Computed values

Q: What does hybrid DFT (HSE06) give for CdLaMg₂P₃ (P6₃/mmc)?
A: The formation energy from the elements is -0.9 eV atom⁻¹.

Task: estimate the HSE12 result for Ag₂GeHgSe₄ (I4̄2m).
Answer: average volume per atom 27 Å³/atom

Q: What does hybrid DFT (HSE06) give for GeMg₂O₄ (Imma)?
A: The crystal density is 4.287 g/cm3, the average nearest-neighbour interatomic distance is 1.860 Å, the length of lattice vector a is 5.818 Å, the cell length b is 11.76 Å, the cell length c is 8.390 Å and the mean Ge-site bond distance (CN = 4) is 1.770 Å.
As measured, GeMg2O4 (olivine, Pnma) has a density of 4.04 g/cm³.

Task: estimate the PET-OMAD-S (machine-learned potential) result for SnTe (R3m).
Answer: Debye temperature ΘD from the average sound velocity 191.2 K
Measurements on SnTe (rock salt, Fm-3m) find a Debye temperature of 150 K (300 K).

Task: estimate the DFT-PBEsol result for AlBiO4 (Cmcm) (remark: without LO-TO splitting).
Answer: highest Γ-point phonon frequency 688 cm-1

Task: estimate the hybrid DFT (HSE06) result for Ga₂InLaPd (I4̄m2) (on the lattice of LaPdHgGa2).
Answer: lowest optical phonon frequency at Γ (imaginary shown as negative) 34.11 cm-1

Q: What does DFT (r2SCAN) give for La₂S₃ (C2/c)?
A: The mean La-site bond distance (CN = 6) is 2.911 Å.

Q: What does DFT-PBEsol give for Sc₂SeTe (P6₃/mmc)?
A: The room-temperature resistivity is 35 micro-ohm cm.

Task: estimate the r²SCAN+SOC result for HfCuGe (P4/nmm).
Answer: DOS near EF (about ±0.2 eV) 0.313 states/eV per atom

Q: What does DFT-PBEsol give for C₅Mo₂Si₂Ti (R3m) (+2% biaxial strain in the (0001) plane, other dimensions held)?
A: The DOS near EF (about ±0.2 eV) is 0.421 states/eV per atom, the E(ε) − E(0) is 13.32 meV atom⁻¹ and the mean biaxial stress (tension positive) is 8.781 GPa.

Task: estimate the HSE03 result for MoP (P6̄m2) (+1.5% biaxial strain in the (11-20) plane).
Answer: DOS near EF (about ±0.2 eV) 0.316 states/eV per atom, average vF 7.338 10⁵ m/s, E(ε) − E(0) 10.33 meV atom⁻¹ and mean biaxial stress (tension positive) 7.704 GPa

Task: estimate the PET-OMat-S (machine-learned potential) result for Sn3C6Si (R3m).
Answer: lowest optical phonon frequency at Γ (imaginary shown as negative) 41.49 cm-1